DFT results

Q: What does DD-PBE0 on HSE06 geometries give for the complex formed by Fe replacing Ga and Si replacing Ga in GaN (gallium nitride) (charge +1, spin 5/2, about C1 symmetry, nucleus: Ga with 4 N at 1.94 to 1.96 Å, 3.2 Å from the atom with the most spin) (remark: the sign means little, as η is near 1)?
A: The CQ(⁶⁹Ga) is 3.20 MHz.

Task: estimate the DD-PBE0 on HSE06 geometries result for the complex formed by S replacing O and a Ga vacancy in β-gallium oxide [C2/m, monoclinic] (charge 0, spin 1/2, on the Ga site with 4 O at a mean 1.84 Å and the O site with 3 Ga at a mean 1.87 Å, about C1 symmetry, nucleus: Ga with 6 O at 1.93 to 2.05 Å, 3.08 Å from the atom with the most spin) (remark: a lower, rearranged state exists).
Answer: CQ(⁶⁹Ga) 13.7 MHz and Voronoi atomic spin population ρ 0.004 electrons